Computed values

Formula	Case	Functional	Remark	Result
clean Si(001) 2×1 surface, four-dimer cell	neutral N atom on Si's site, in-plane supercell area 1.18 nm²	r²SCAN+rVV10	this method missed its lab check; includes a rearrangement of the surface; the dopant has lost some of that site's bonds	energy change on moving the atom from the ninth to the second layer -1.20 eV
clean Ge(001)-(2×1) under −3.0% biaxial strain	neutral Te atom on Ge's site, in-plane supercell area 1.20 nm²	RPBE//r²SCAN+rVV10	r2SCAN+rVV10 missed its lab check; may include the trapping of the dopant's carrier	energy change on moving the atom from the ninth to the second layer -1.86 eV; ΔE_seg (L9 → L3, sub-dimer-row site), <0 favourable -1.34 eV; E(layer 4, between dimer rows) − E(layer 9) -0.75 eV; ΔE_seg (L9 → L6), <0 favourable -0.33 eV
clean Ge(001)-2×1, strained by −3.0% in its plane	neutral As atom on Ge's site, 1.20 nm² cell	r²SCAN+rVV10	this method missed its lab check	energy change on moving the atom from the ninth to the second layer -0.68 eV
clean Sb-terminated Si(001)-(2×1)	neutral Te atom on Si's site, in-plane supercell area 2.36 nm²	r²SCAN+rVV10	this method missed its lab check	energy change on moving the atom from the ninth to the second layer -0.78 eV; energy of the atom in the third layer between the dimer rows relative to the ninth layer -0.03 eV; segregation energy to the 4th atomic layer from the 9th, under a dimer row (negative = energetically favored) 0.23 eV; ΔE_seg (L9 → L6), <0 favourable -0.04 eV
clean Si(001)-2×1, with its top layer of As	neutral Pb atom on Si's site, 2.36 nm² cell	rev-vdW-DF2//r²SCAN+rVV10	r2SCAN+rVV10 missed its lab check	energy change on moving the atom from the ninth to the second layer -0.68 eV; energy of the atom in the third layer between the dimer rows relative to the ninth layer -0.48 eV; E(layer 4, between dimer rows) − E(layer 9) -0.34 eV; segregation energy to the 4th atomic layer from the 9th, under a dimer row (negative = energetically favored) 0.23 eV; ΔE_seg (L9 → L6), <0 favourable -0.02 eV